[PBEsol on HSE06 geometries] β-trisilicon tetranitride [P63/m], Au dopant on a Si site (AuSi), charge -2, spin 1/2, about C1 symmetry, nucleus: N with 3 Si at 1.72 to 1.75 Å, 4.65 Å from the atom with the most spin: ¹⁴N Fermi contact hyperfine constant = 5.01 MHz, ¹⁴N anisotropic hyperfine constant b (A∥ = a + 2b) = 1.33 MHz, ¹⁴N nuclear quadrupole coupling constant = -2.09 MHz, net spin within the atom's Voronoi cell = 0.026 electrons
[r2SCAN+rVV10] clean MgO(100) surface, surface O atom (bonded to 5 Mg, and to Si of the adsorbate; 0.1 Å above the adsorbate-free surface's top heavy atom) beside intact adsorbed trisilylamine, adsorption density 0.71 nm⁻² (remark: at best metastable, as a reacted form is lower): shortest O–Mg bond length = 2.21 Å, maximum O–Mg bond length = 2.26 Å, oxygen–silicon bond distance to the adsorbate = 1.70 Å
[r2SCAN+rVV10 + transition-state theory with a kT/h prefactor] V_O near the SiO2/Si(001) interface, 0.0 Å into the Si from interface 1, total charge 0, reaction: Si-Si + H2O → Si-OH + H-Si (remark: one path at one site in one model; may include a change elsewhere in the stack; an end point may not be fully relaxed; not checked against measurements): common logarithm of the forward rate coefficient in s⁻¹, with zero-point correction, at 125 °C = -13.0, common logarithm of the forward rate coefficient in s⁻¹, with zero-point correction, at 400 °C = -2.2, decadic logarithm of the ZPVE-corrected rate constant of the reverse reaction in s⁻¹ at 125 °C = -15.8, decadic logarithm of the ZPVE-corrected rate constant of the reverse reaction in s⁻¹ at 400 °C = -3.8
[r²SCAN] (32-51) twin boundary in WC-type WC (remark: a lower structure may exist): minimum C-C distance = 2.59 Å, minimum C–W separation = 1.99 Å, minimum W-W distance = 2.68 Å
[rev-vdW-DF2] SiCH3(ads) → CH3(ads) + Si(ads) on the Co(0001) surface (remark: not checked against measurements): reaction energy with each species adsorbed separately = 0.53 eV
[r²SCAN] monoclinic hafnium dioxide, O interstitial (O_i), most stable geometry for each charge state (remark: not checked against measurements): E(+1/0) - E_VBM = 0.31 eV, pressure coefficient of ε(+1/0) − EV = -26 meV/GPa, shift per unit pressure of the (+1/0) trap depth measured from the conduction band edge, EC − ET = 31 meV/GPa
[LAK on r2SCAN geometries] low-density amorphous InGaZnO4 (5.24 g/cm³), O atom (bonded to 1 In and 2 Zn; to 1 In, 2 Ga and 1 Zn without the defect; 2.66 Å from the defect) at an O vacancy (charge +2; the missing O was bonded to 2 In and 2 Zn; nearest metals Zn at 2.3 Å, Zn at 3.1 Å, In at 3.1 Å and In at 3.2 Å) (remark: such values missed their lab check; a learned potential made the glass): ¹⁷O C_Q = 4.62 MHz
[r²SCAN] In-Ga-Zn oxide (amorphous, 1:1:4 metal atomic ratio), Zn atom (bonded to 4 O; 3.97 Å from the defect) at an O vacancy holding two H (charge +2; as one H on metal and a hydroxyl; the missing O was bonded to 4 Zn; nearest metals Zn at 2.0 Å, Zn at 2.3 Å, Zn at 2.3 Å, Zn at 2.3 Å and Zn at 3.5 Å) (remark: such values missed their lab check; a learned potential made the glass): zinc-67 quadrupolar coupling C_Q = -15.9 MHz, electric field gradient asymmetry parameter = 0.30
[r²SCAN] InAs (F-43m) with S on 6.25% of the As sites (1.1×10²¹ cm⁻³), periodic array of neutral dopants, at the undoped r2SCAN+rVV10 lattice, no spin-orbit coupling (remark: not checked against measurements): carrier group velocity at the Fermi surface divided by that of the pristine host band, corrected for the array's zone folding = 0.99, unfolded spectral weight at the Fermi wave vector kF = 90 %, projection of the band onto S atoms at the Fermi surface = 4.6 %, contribution of the replaced host atom to the band at the Fermi surface before doping = 2.8 %
[PBE0-D3(BJ)/SMD//B3LYP-D4] aqueous cleavage of the Si-O bond of Si(OH)3-OCH3 (a cluster model of deposited SiO2) by water, extra explicit H2O: 3, medium: pure water, mechanism: associative (remark: this method missed its lab check; the change with temperature is unreliable): log10 of the pseudo-first-order Eyring rate constant per bond in s⁻¹ at 80 °C in pure water = -1.1, log10 of the pseudo-first-order Eyring rate constant per bond in s⁻¹ at 160 °C in pure water = -0.3
[rev-vdW-DF2] adsorbed HCOO on a ruthenium (0001) surface already covered with 1.3 ethylbenzene molecules per square nanometer, 1.59 nm² cell, PhEt: ethylbenzene: smallest bond length between O of the adsorbate and Ru of the surface = 2.14 Å, longest oxygen-carbon bond length in the adsorbate = 1.27 Å, C–H bond length in the adsorbate = 1.11 Å
[r2SCAN+rVV10] isolated W atom on suspended single-layer h-BN containing a V_B, strained 4% biaxially in tension, relaxed adsorbed position, 71 atoms per periodic cell of the sheet: E_HOMO vs. vacuum level on the side with the atom = -3.99 eV, lowest unoccupied level relative to vacuum on the atom side = -1.94 eV
[transition-state theory on HSE06-D3(BJ)//r2SCAN+rVV10] hydroxylated (-111) surface of monoclinic ZrO2, with 4.5 bridging OH groups per nm², tricarbonyl(trimethylenemethane)ruthenium adsorbed on a full inhibitor layer of 3-hexyne (bound by hexyne + H* → C6H11*; 3.0 per nm²), 1.33 nm² slab cell, gas phase at 10 Pa (remark: not checked against measurements; with estimated vibrations): log10 of the equilibrium fractional coverage by the intact molecule at 250 °C, ignoring reactions = -10.3
[r2SCAN-D4//ωB97X-D3(BJ)] gas-phase reaction Ru(C2H5)Cp(CO)2 + Si(O)(OSiH3)3 → Ru(C2H4)Cp(CO)2 + Si(OH)(OSiH3)3, second reactant: a molecular model of a non-bridging oxygen, which is an Si-O radical; surface modeled: silica (remark: not checked against measurements): ΔrH(298 K) = -131.3 kJ mol⁻¹
[rev-vdW-DF2//r2SCAN+rVV10] InF3(01-12), reaction InH2* + F* + H2(g) → InH3* + HF(g) at a top In atom (originally bonded to 6 F), 1.17 nm² cell (remark: not checked against measurements; a state may be metastable): ΔE_rxn for the ligand-uptake step = 0.93 eV
[ωB97M-V//ωB97X-D3(BJ)] gas-phase dissociative electron attachment e⁻ + Ta(NtBu)(NMe2)3 → Ta(NtBu)(NMe2)2 + NMe2⁻ (remark: not checked against measurements): thermodynamic energy threshold E_thr at 0 K = 3.52 eV